Computed values

In2PbCl6 (R3, rhombohedral)
functional: GGA-PBEsol
reciprocal of the direction-averaged inverse hole effective mass: 2.325 m₀
Hill-averaged shear modulus GH: 4.02 GPa
VRH Young's modulus: 10.53 GPa
c11: 12.46 GPa
c12: 7.02 GPa

Rb2ZrClBr5 (I4mm, tetragonal)
functional: GGA-PBEsol
remark: doubtful
reciprocal of the direction-averaged inverse hole effective mass: 1.122 m₀

Cs2CaZn2Se3S (Cm, monoclinic)
functional: r²SCAN
remark: doubtful
reciprocal of the direction-averaged inverse hole effective mass: 0.735 m₀

Sc2Se2Te (Immm)
functional: LDA
remark: doubtful: the gap is so narrow that the bands may be inverted
reciprocal of the direction-averaged inverse hole effective mass: 0.197 m₀

Rb4KH5 (R-3m, rhombohedral)
functional: r²SCAN
remark: doubtful
reciprocal of the direction-averaged inverse hole effective mass: 1.024 m₀

ScNaTe2 (R3m, rhombohedral)
functional: r²SCAN
remark: doubtful
reciprocal of the direction-averaged inverse hole effective mass: 0.333 m₀

AgCaAsS4 (I-4)
functional: GGA-PBEsol
reciprocal of the direction-averaged inverse hole effective mass: 1.961 m₀
c11: 50.40 GPa
c12: 38.10 GPa
c13: 19.98 GPa
c33: 24.14 GPa

Na6B2AsP3 (R3, rhombohedral)
functional: mBJ
reciprocal of the direction-averaged inverse hole effective mass: 1.030 m₀

MgCd2Zn3Te6 (P3m1, trigonal)
functional: PBEsol+D3(BJ)
reciprocal of the direction-averaged inverse hole effective mass: 0.279 m₀

Cu4Zn2Si2Se7S (Pm, monoclinic)
functional: TM
reciprocal of the direction-averaged inverse hole effective mass: 0.439 m₀

Li4CuAsBrCl (Imm2)
functional: r²SCAN+D3(BJ)
reciprocal of the direction-averaged inverse hole effective mass: 0.915 m₀

Sr2CdP2 (Cmc21, orthorhombic)
functional: LAK
reciprocal of the direction-averaged inverse hole effective mass: 0.442 m₀

K2ScBiTe4 (P2/m, monoclinic)
functional: r²SCAN
reciprocal of the direction-averaged inverse hole effective mass: 0.688 m₀

NaLiAl2Se4 (I-4)
functional: r²SCAN
remark: doubtful
reciprocal of the direction-averaged inverse hole effective mass: 0.674 m₀

Cs4AuIBrCl (P2/m)
functional: r²SCAN
remark: doubtful
reciprocal of the direction-averaged inverse hole effective mass: 2.110 m₀

Ca2ThTe2S2 (Cmmm, orthorhombic)
functional: GGA-PBEsol
reciprocal of the direction-averaged inverse hole effective mass: 0.341 m₀
Hill-averaged shear modulus GH: 18.97 GPa
VRH Young's modulus: 48.91 GPa
highest zone-center phonon frequency of the computed cell: 252.1 1/cm
enthalpy of mixing ΔH_mix from the Cmmm end members Ca2ThTe4 and Ca2ThS4: 37.96 meV/atom
Poisson's ratio (Voigt–Reuss–Hill average): 0.289

Mg2CrSO8 (Amm2, orthorhombic)
functional: GGA-PBEsol
remark: doubtful
reciprocal of the direction-averaged inverse hole effective mass: 1.900 m₀

ScIn2AlN4 (Cmmm)
functional: optB88-vdW
remark: doubtful
reciprocal of the direction-averaged inverse hole effective mass: 0.605 m₀

MgSnF6 (magnesium hexafluorostannate) (Fm-3m, cubic)
functional: r²SCAN
remark: doubtful
reciprocal of the direction-averaged inverse hole effective mass: 2.836 m₀

SrSnSeO6 (P312, trigonal)
functional: HSE
remark: doubtful
reciprocal of the direction-averaged inverse hole effective mass: 5.305 m₀

CsRbO2 (C2221, orthorhombic)
functional: LDA
reciprocal of the direction-averaged inverse hole effective mass: 4.772 m₀

Rb2In2SiGe3O12 (P1, triclinic)
functional: LDA
remark: doubtful
reciprocal of the direction-averaged inverse hole effective mass: 2.245 m₀

BaSrSi (F-43m, cubic)
functional: HSE12
remark: doubtful
reciprocal of the direction-averaged inverse hole effective mass: 0.616 m₀

InGaAl2Sb4 (Pmm2)
functional: rev-vdW-DF2
reciprocal of the direction-averaged inverse hole effective mass: 0.085 m₀